DFT results

Formula	System	Theory	Remark	Result
amorphous Si3N4, surface groups: 4.3 NH2/nm² + 4.3 NH/nm²	reaction Mo(CO)6 → Mo(CO)5* + CO at a full inhibitor layer of trichloro(propyl)silane (bound by Si(nPr)Cl3 + H* → SiC3H7Cl2* + HCl; 2.6 per nm²), less one molecule per cell,, lateral cell area 1.16 nm², under 10 Pa of gas	transition-state theory on optB88-vdW//r2SCAN+rVV10	not checked against measurements; its edge-sharing tetrahedra may be unusually reactive; one patch of a glass that a learned potential made; the slab has a lower form; with estimated vibrations	log10(r_net / s⁻¹) per site at 150 °C, competing reactions neglected -15.6; log10(r_net / s⁻¹) per site at 250 °C, competing reactions neglected -12.7; log10(r_net / s⁻¹) per site at 350 °C, competing reactions neglected -10.7
a-HfO2 with a surface OH coverage of 6.7 per nm²	reaction O-H* + HfCl4 → O-HfCl3* + HCl at a full inhibitor layer of 2,2,6,6-tetramethyl-3,5-heptanedione (enol) (bound by Hthd + OH* → C11H19O2* + H2O; 1.7 per nm²), less one molecule per cell,, lateral cell area 1.19 nm², under 10 Pa of gas	transition-state theory on HSE06-D3(BJ)//r2SCAN+rVV10	not checked against measurements; an unconfirmed saddle; one patch of a glass that a learned potential made; with estimated vibrations	log10(r_net / s⁻¹) per site at 150 °C, competing reactions neglected 0.9; log10(r_net / s⁻¹) per site at 250 °C, competing reactions neglected 3.7; log10(r_net / s⁻¹) per site at 350 °C, competing reactions neglected 4.1
a-SiO2 with a surface OH coverage of 4.1 per nm²	reaction Mo(CO)6 → Mo(CO)5* + CO, lateral cell area 1.45 nm², under 10 Pa of gas	transition-state theory on r2SCAN+rVV10	this method missed its lab check on sticking probabilities; one patch of a glass that a learned potential made; the slab has a lower form	log10(r_net / s⁻¹) per site at 150 °C, competing reactions neglected -5.7; log10(r_net / s⁻¹) per site at 250 °C, competing reactions neglected -4.7; log10(r_net / s⁻¹) per site at 350 °C, competing reactions neglected -4.0; log10(r_net / s⁻¹) per site at 450 °C, competing reactions neglected -3.5
a-TiO2 with a surface OH coverage of 4.1 per nm²	reaction MoCl5 → MoCl4* + Cl* at a full inhibitor layer of (dimethylamino)trimethylsilane (bound by SiMe3(NMe2) + H* → SiC3H9* + C2H7N; 3.4 per nm²), lateral cell area 1.46 nm², under 10 Pa of gas	transition-state theory on r2SCAN+rVV10	not checked against measurements; from a constrained structure, not a true saddle; one patch of a glass that a learned potential made; the product can fall back, so it assumes a further step that takes 1 s; the top may be a constrained point on the way into the layer; with estimated vibrations	log10(r_net / s⁻¹) per site at 250 °C, competing reactions neglected -7.7; log10(r_net / s⁻¹) per site at 400 °C, competing reactions neglected -9.2; log10(r_net / s⁻¹) per site at 550 °C, competing reactions neglected -10.0
TiN(100) (clean surface)	reaction HfCl4 → HfCl3* + Cl* at a full inhibitor layer of butanal (bound by butanal → C4H7O* + ½ H2; 5.6 per nm²), lateral cell area 1.78 nm², under 10 Pa of gas	transition-state theory on r2SCAN+rVV10	not checked against measurements; an unconfirmed saddle; other bonds change too; the product can fall back, so it assumes a further step that takes 1 s; with estimated vibrations	log10(r_net / s⁻¹) per site at 150 °C, competing reactions neglected 0.3; log10(r_net / s⁻¹) per site at 250 °C, competing reactions neglected -2.3; log10(r_net / s⁻¹) per site at 350 °C, competing reactions neglected -4.0
clean W(110) surface	reaction Hf(OtBu)4 → Hf(OtBu)3* + OtBu* (Hf(OtBu)4 = tetrakis(tert-butoxo)hafnium) at a full inhibitor layer of butylphosphonic acid (bound by BuPO3H2 → PC4H10O3* + ½ H2; 5.4 per nm²), lateral cell area 1.48 nm², under 10 Pa of gas	transition-state theory on rev-vdW-DF2//r2SCAN+rVV10	not checked against measurements; a structure isn't fully relaxed; a surface atom is drawn up, over an unknown barrier; from a constrained structure, not a true saddle; the final products' energy is unknown; the top may be a constrained point on the way into the layer; with estimated vibrations	log10(r_net / s⁻¹) per site at 150 °C, competing reactions neglected -111.6; log10(r_net / s⁻¹) per site at 250 °C, competing reactions neglected -91.7; log10(r_net / s⁻¹) per site at 350 °C, competing reactions neglected -78.1
clean Cu(111) surface	reaction TaCl5 → TaCl4* + Cl* at a full inhibitor layer of aniline (bound by aniline → C6H6N* + ½ H2; 5.4 per nm²), less one molecule per cell,, lateral cell area 1.48 nm², under 10 Pa of gas	transition-state theory on r2SCAN+rVV10	not checked against measurements; from a constrained structure, not a true saddle; the product can fall back, so it assumes a further step that takes 1 s; the top may be a constrained point on the way into the layer; with estimated vibrations	log10(r_net / s⁻¹) per site at 250 °C, competing reactions neglected -25.4; log10(r_net / s⁻¹) per site at 400 °C, competing reactions neglected -22.6; log10(r_net / s⁻¹) per site at 550 °C, competing reactions neglected -20.8
clean Ru(0001) surface	reaction Ti(NMe2)4 → C8H23N4Ti* + H* (by C-H scission; Ti(NMe2)4 = tetrakis(dimethylamido)titanium) at a full inhibitor layer of butanethiol (bound by BuSH → C4H9S* + ½ H2; 5.7 per nm²), lateral cell area 1.57 nm², under 10 Pa of gas	transition-state theory on rev-vdW-DF2//r2SCAN+rVV10	not checked against measurements; a surface atom is drawn up, over an unknown barrier; from a constrained structure, not a true saddle; the final products' energy is unknown; with estimated vibrations	log10(r_net / s⁻¹) per site at 150 °C, competing reactions neglected -63.3; log10(r_net / s⁻¹) per site at 250 °C, competing reactions neglected -52.5; log10(r_net / s⁻¹) per site at 350 °C, competing reactions neglected -45.1
amorphous Al2O3 with 7.2 OH per nm²	reaction Mo(CO)6 → Mo(CO)5* + CO at a full inhibitor layer of 1,3-dimethylimidazol-2-ylidene (bound by IMe → IMe*; 0.9 per nm²), 1.11 nm² cell, gas at 10 Pa	transition-state theory on rev-vdW-DF2//r2SCAN+rVV10	not checked against measurements; one patch of a glass that a learned potential made; the slab has a lower form; with estimated vibrations	log10(r_net / s⁻¹) per site at 150 °C, competing reactions neglected -5.7; log10(r_net / s⁻¹) per site at 250 °C, competing reactions neglected -4.6; log10(r_net / s⁻¹) per site at 350 °C, competing reactions neglected -3.8